Computed values

bare Re(0001), ordered monolayer of the carboxylic acid C19H38O2 (R-COOH → RCOO* + ½ H2, R = octadecyl), 5.08 molecules per nm², 1 per cell / optB88-vdW on rev-vdW-DF2 geometries (remark: this kind of calculation missed its lab check; such changes were mostly too negative; noisy by about 0.05 eV) / work-function modification Δϕ due to the coating -1.79 eV
silicon (Fd-3m, #227), interstitial Ar in the core of the full 60° dislocation, Burgers vector 1/2⟨110⟩, line along ⟨110⟩, glide plane (111), core structure: glide set, with a 5/7 ring and its core atoms paired along the line, one defect per 15.4 Å of line / r²SCAN (remark: this method missed its lab check; the clean dislocation would itself be charged) / Eb to the dislocation (q = 0, Eb > 0 attractive) 4.91 eV
Ge(100)-(2×1)-H with singly H-terminated dimer atoms, reaction Ge-H* + SiH(NMe2)3 → Ge-NMe2* + SiH2(NMe2)2 (ligand's swap with surface hydrogen), 1.28 nm² supercell / r2SCAN+rVV10 / ZPE shift of the forward reaction barrier, from the adsorbed state 0.03 eV / ZPE correction to the transition state energy, referenced to the separated reactants 0.04 eV / zero-point vibrational contribution to ΔE_ads in the pre-reaction state 0.01 eV / zero-point correction to ΔE_rxn, from the separated reactants to the separated products 0.00 eV
gaseous TiCpBr2, name: dibromo(cyclopentadienyl)titanium / binary-encounter-Bethe (BEB) theory on G0W0 levels//ωB97X-D3(BJ) (remark: not checked against measurements) / ⟨σ_ion v⟩ for Maxwellian electrons at kT_e = 2 eV 8.9e-16 m³/s / ⟨σ_ion v⟩ for Maxwellian electrons at kT_e = 3 eV 6.7e-15 m³/s / ⟨σ_ion v⟩ for Maxwellian electrons at kT_e = 5 eV 4e-14 m³/s / ⟨σ_ion v⟩ for Maxwellian electrons at kT_e = 10 eV 1.9e-13 m³/s
AlN(0001) surface with three F atoms per four surface Al atoms, O atom (bonded to H and C, and to Al of the surface; donating an H bond to F) of intact adsorbed acetic acid, at a coverage of 1.00/nm² / r2SCAN ΔSCF on r2SCAN+rVV10 geometries (remark: its lab check passed, but had no case like this; the slab has an unscreened polarization field; the slab's own field lowers the top's lines by roughly 0.55 eV against the substrate's; a bond of the surface opens) / binding energy Eb of the oxygen 1s level with respect to the vacuum level of the surface without adsorbates (calibrated to one measured line) 541.33 eV
amorphous-phase ZnSnO3, reaction Sn-O + H2 → Sn-H + H-O of one molecule with one Sn-O bond, one scissile bond of 1.96 Å picked for a low-energy TS, attacked Sn centre bearing 5 O, departing O bearing 2 Zn and 1 Sn at 104° and 124° to the scissile bond / r2SCAN+rVV10 (remark: not checked against measurements; a learned potential made the glass; the search is unsure in glasses with a metal; the energy may include a settling of the glass) / energy of the pre-reaction complex relative to the gas-phase molecule and the bare glass 0.66 eV
Mo (Im-3m), adsorbed atomic Br on the (110) surface, unreconstructed, with the step along [1-11], on the vicinal (5 4 -1) surface with terraces 11.5 Å wide, one Br per 8.1 Å of step, with Br at the step, bonded to 2 Mo of the step's edge / RPBE on rescaled PBEsol geometries (remark: not checked against measurements) / E − E(most stable terrace site) -0.36 eV
Si3N4(10-10) (β), bare then modified, 2 N ⟶ 3 O at 3.0 nm⁻², recoil ejection of SiO from the surface, E_kick = 20.83 eV away from the surface along its normal, on SiO as a whole incl. bridging ligands, single run, 1 Si-N, 2 Si-O and 1 O-Si anchoring bonds, Si 1.04 Å below the topmost atom, 1.32 nm² cell, 0 K / r2SCAN molecular dynamics / outward z-displacement of SiO at time 5.82 fs 0.53 Å / outward z-displacement of SiO at time 12.78 fs 1.05 Å / outward z-displacement of SiO at time 20.83 fs 1.52 Å / outward z-displacement of SiO at time 32.38 fs 2.04 Å / outward z-displacement of SiO at time 46.4 fs 2.54 Å / outward z-displacement of SiO at time 63.45 fs 3.04 Å
monoclinic hafnium oxide (P21/c, #14), strontium–fluorine complex (Sr_Hf–F_O), charge 0, spin 1/2, on the O site with 3 Hf at a mean 2.08 Å, about C1 symmetry, nucleus: O with 2 Hf at 2.03 to 2.10 Å, 1 O at 2.09 Å and 1 Sr at 2.37 Å, with the most spin / r2SCAN on HSE06 geometries (remark: this charge is never the stable one; in a test radical the isotropic part was over 25% off the all-electron value) / ¹⁷O Fermi contact term -82.6 MHz / anisotropic ¹⁷O hyperfine coupling constant b (A∥ = a + 2b) -86.9 MHz
tetragonal SrTiO3 (I4/mcm), Os on Ti's site, net spin 2 μB at charge +2 and 3 μB at charge +1 / r²SCAN (remark: depends on the cell's size; may include a distortion of the host itself; such values missed their lab check) / relaxation energy in charge state +2, from the equilibrium geometry of charge state +1 0.73 eV / Huang–Rhys factor on the q = +2 potential energy surface, starting from the q = +1 structure 13 / effective vibrational energy ħΩ of the charge +2 state along the +2/+1 configuration coordinate 43 meV / relaxation energy in charge state +1, from the equilibrium geometry of charge state +2 0.77 eV / Huang–Rhys factor on the q = +1 potential energy surface, starting from the q = +2 structure 14 / effective vibrational energy ħΩ of the charge +1 state along the +2/+1 configuration coordinate 44 meV
amorphous Ga-Zn-O with Ga:Zn = 2:1, Ga atom (neighbours O at 1.84, 1.86 and 1.86 Å; H at 1.66 Å; nearest metal Zn at 2.73 Å; 1.66 Å from the defect) at an O vacancy holding one H (charge +1; as H on metal; the missing O was bonded to 3 Ga; nearest metals Ga at 1.8 Å, Ga at 1.9 Å, Ga at 2.9 Å, Ga at 3.5 Å and Zn at 3.5 Å) / HSE06 on r2SCAN geometries (remark: such values missed their lab check; a learned potential made the glass) / C_Q (e²qQ/h) of ⁷¹Ga -10.2 MHz / quadrupolar asymmetry 0.58
amorphous In-Zn-O with In:Zn = 1:2, H atom (of a hydroxyl; nearest O at 0.993 and 1.69 Å; its O has Zn at 2.01 Å (which has 3 O), In at 2.12 Å (5 O), In at 2.62 Å (7 O)) at an O vacancy holding two H (charge +2; as one H on metal and a hydroxyl; the missing O was bonded to 1 In and 3 Zn; nearest metals Zn at 1.9 Å, Zn at 2.0 Å, In at 2.2 Å, Zn at 2.2 Å and Zn at 2.8 Å) / r²SCAN (remark: such values missed their lab check, which had only other elements; a learned potential made the glass) / ²H C_Q 0.208 MHz / quadrupolar asymmetry 0.08